Computed values

Within r²SCAN, amorphous Si63Mg37 oxynitride with 55% N (remark: a learned potential made the glass) is found to have a DC dielectric constant of 9.05.